L12 Ni3Pt (Pm-3m, No. 221) by LDA (VWN) => magnetic moment 0.58 Bohr magnetons per atom; vs experimental value: saturation moment per atom 0.415 μB (Cu3Au type, 0 K, ordered state)